DFT results

monoclinic zirconium dioxide (space group #14), Ca-Al pair (Ca_Zr–Al_Zr), charge -3, atom: Ca with 7 O at 2.22 to 2.49 Å, part of the defect | r2SCAN ΔSCF (remark: such values missed their lab check, which had only other elements) | Ca 2p XPS chemical shift vs. Ca on the Zr site (q = -2): 0.16 eV | Ca 2p initial-state CLS vs. Ca_Zr (q = -2): 0.17 eV | final-state component of the Ca 2p CLS (vs. Ca_Zr with q = -2): -0.01 eV
w-aluminum nitride, H-Ca pair (H_i–Ca_Al), charge 0, atom: Ca with 5 N at 2.19 to 2.94 Å, part of the defect | PBEsol ΔSCF on r2SCAN geometries (remark: such values missed their lab check, which had only other elements) | Ca 2p XPS chemical shift vs. Ca on the Al site (q = -1): 1.06 eV